DFT results

1. monoclinic lanthanum disilicate (La2Si2O7) (P2_1/c), conduction electrons: r2SCAN with spin–orbit coupling thermopower at 600 K for a doping level of 1e+18 cm⁻³ -552 μV K⁻¹, thermopower at 600 K for a doping level of 1e+19 cm⁻³ -356 μV K⁻¹, thermopower at 600 K for a doping level of 1e+20 cm⁻³ -177 μV K⁻¹, thermopower at 600 K for a doping level of 1e+21 cm⁻³ -63 μV K⁻¹
2. rhombohedral ordered ZnSe0.8S0.2 (R3m), at a temperature of 300 K: DFT-r2SCAN cubic anharmonicity of the forces at classical thermal amplitudes as a percentage of the harmonic term 22, percent of heat-carrying phonon scattering due to four-phonon processes 14, percentage of lattice thermal conductivity from wave-like tunnelling 1
3. tetragonal cadmium beryllium sulfide (CdBeS2) (P-4m2), hole carriers: HSE06 with spin–orbit coupling maximum PF/τ at 300 K 9.9 ×10¹⁰ W/(m K² s), maximum PF/τ at 600 K 27 ×10¹⁰ W/(m K² s), maximum PF/τ at 900 K 51 ×10¹⁰ W/(m K² s)
4. Sm2MgIrO6 (P21/c): DFT-r2SCAN Sm phonon band center 131 1/cm, Mg phonon band center 349 1/cm, Ir phonon band center 193 1/cm, O phonon band center 425 1/cm